Calculated properties

With VASP (PBE-TS), we obtain for GeO2 in the SSZ-35 (STF) framework at 8 bar and 395 K (binary SF6/N2, feed y_SF6 = 10%, p_des = 0.02 bar) a share released of 18.2 %.